{"formula": "CsBF₄ (001)", "sg": "Pnma, No. 62", "case": "11.5 Å film", "xc": "r2SCAN", "surface energy γ [J/m2]": 0.12}
{"formula": "Hf₆Zn₄InPb", "sg": "I4/mmm, No. 139", "xc": "optB88-vdW", "density of states N(E) averaged over approximately EF ± 0.4 eV [states/eV per atom]": 0.739}
{"formula": "La₆In₂Al", "sg": "P31m, No. 157", "case": "neutral V_In center, 27-atom cell", "xc": "r2SCAN", "density of states N(E) averaged over approximately EF ± 0.4 eV [states/eV per atom]": 1.181}
{"formula": "V₄WIr₅", "sg": "P4/mmm, No. 123", "xc": "HISS", "calculated E_gap [eV]": 0.00}
{"formula": "CaRh₂Ge₂", "sg": "I4/mmm, No. 139", "case": "neutral V_Ge center, 25-atom cell", "xc": "r2SCAN", "average outward displacement of the defect's nearest neighbors [Å]": 0.001, "largest displacement of a host atom [Å]": 0.068}
{"formula": "Bi3Se3O", "sg": "P63/m", "case": "F substituting for O, 1 in 4", "xc": "SevenNet-0 (machine-learned potential)", "ΔE_sub [eV]": -0.73}
{"formula": "MgHgZn2Se4", "sg": "Cm", "xc": "PBEsol", "θD^el [K]": 212.4}
{"formula": "Pd3Ni5", "sg": "Cmmm", "xc": "MACE-MPA-0 (machine-learned potential)", "V/N [Å³/atom]": 12.7}
{"formula": "MgPd₅Zn₂ (100)", "sg": "I4/mmm, No. 139", "case": "10.2 Å film", "xc": "vdW-DF-C09", "calculated E_gap [eV]": 0.00}
{"formula": "Hf₄NbZn₅", "sg": "P4/mmm, No. 123", "xc": "BEEF-vdW", "remark": "doubtful: it includes the strain energy of another functional's geometry", "formation enthalpy [eV per atom]": -0.11}
{"formula": "L12 Ni₃Ge", "xc": "PBEsol", "density of states N(E) averaged over approximately EF ± 0.2 eV [states/eV per atom]": 0.590, "average electron speed at the Fermi level [10⁵ m/s]": 1.449}
{"formula": "Mg₂LaZn₃", "sg": "P6/mmm, No. 191", "case": "Cd_Mg center, 1 in 12", "xc": "r2SCAN", "density of states N(E) averaged over approximately EF ± 0.4 eV [states/eV per atom]": 0.402}